At the r²SCAN+rVV10 level, the band of the Si-O stretch of OH bonded to Si (mixed with the motion of the slab's own bonds; bend of OH bonded to Si; the highest in wavenumber of 3 such; one mode per cell) at the reacting site after the step O-H* + Si(nPr)(OMe)3 → O-Si(nPr)(OMe)2* + MeOH on (101)-oriented alpha-cristobalite SiO$_2$ with 4.9 Q3 Si-OH surface sites per nm² (supercell cross-section 1.6 nm²) (remark: the product may have lower forms) shows a mean length of the stretching bonds of 1.607 Å, a Cartesian force constant between the bond's two atoms (along the bond) of 29.6 eV/Å² and a share of the named motion in the band of 36 %.